DFT results

| Crystal | Symmetry | Case | experimental value | Method | Remark | Energy of formation [eV/atom] |
|---|---|---|---|---|---|---|
| rhombohedral In$_{2}$Ga$_{3}$PAs$_{4}$ | R3m | - | - | PBE | - | -0.30 |
| MgZn2N2 | P-3m1 | - | - | PET-OMAD-S (machine-learned potential) | - | -0.29 |
| trigonal Cd$_{2}$HgZnTe$_{4}$ | P3m1 | P3m1 order with 30% unlike pairs | - | SevenNet-l3i5 (machine-learned potential) | - | -0.38 |
| monoclinic VW$_{2}$MoSi$_{8}$ | P2/m | - | - | PBE | - | -0.40 |
| trigonal Ge$_{7}$C | P3m1 | - | - | SCAN | doubtful: it includes the strain energy of another functional's geometry | 0.36 |
| monoclinic silver phosphate | C2/c | - | Ag3PO4 (P-43n): formation enthalpy = -1005 kJ/mol (298 K) | PBE | - | -1.10 |
| tetragonal In$_{2}$AsBi | P$\bar{4}$m2 | - | - | vdW-DF | - | 0.08 |
| orthorhombic Pb$_{2}$Mg$_{3}$S$_{4}$Se | Imm2 | - | - | PBEsol | - | -0.91 |
| rhombohedral Li$_{2}$Cl$_{3}$ | R$\bar{3}$c | - | - | LDA | - | -1.46 |
| cubic Eu$_{2}$MgWO$_{6}$ | Fm$\bar{3}$m | - | - | PBE+U | - | -2.97 |
| monoclinic Tl$_{2}$BiSbS$_{4}$ | C2/m | - | - | r2SCAN | doubtful: it includes the strain energy of another functional's geometry | -0.43 |
| Hf4AlGeC2 | P-6m2 | - | - | PBE | doubtful: it includes the strain energy of another functional's geometry | -0.77 |
| tetragonal Cd$_{5}$S$_{4}$Se | I$\bar{4}$m2 | - | - | PET-MAD-S 1.6 (machine-learned potential) | - | -0.81 |
| monoclinic Al$_{8}$C$_{3}$Si$_{3}$ | Cm | - | - | PBE | - | 0.15 |
| tetragonal HfSn$_{3}$S$_{8}$ | P$\bar{4}$m2 | - | - | PBEsol | - | -0.52 |
| rhombohedral NiZn | R$\bar{3}$m | - | - | PBE | - | -0.14 |